First-principles data

Task: estimate the RPBE result for a Pt adatom on bare TiN(100) (without surface reaction) (remark: the same calculation in r2SCAN+rVV10 missed its lab check).
Answer: atomic binding energy to the surface, referenced to the atom in vacuum (positive if bound) 3.43 eV

Q: What does r2SCAN+rVV10 give for an isolated tin adatom on the clean (0001) face of alpha-phase Al2O3 (without surface reaction) (remark: this method missed its lab check)?
A: The atomic binding energy to the surface, referenced to the atom in vacuum (positive if bound) is 1.92 eV.

Task: estimate the HSE06+D3(BJ)//r2SCAN+rVV10 result for an isolated Ru adatom on the clean p(2×2) buckled-dimer Si(100) surface (not restricted to non-reactive adsorption) (remark: the same calculation in r2SCAN+rVV10 missed its lab check; it reacts with the surface, and a lower structure may well be missing; the program warned about an electronic state).
Answer: atomic binding energy to the surface, referenced to the atom in vacuum (positive if bound) 4.26 eV

Q: What does HSE06+D3(BJ)//r2SCAN+rVV10 give for a single Ru adatom on α-cristobalite SiO2(101) with 4.9 F per nm² (without surface reaction) (remark: the same calculation in r2SCAN+rVV10 missed its lab check)?
A: The atomic binding energy to the surface, referenced to the atom in vacuum (positive if bound) is 0.29 eV.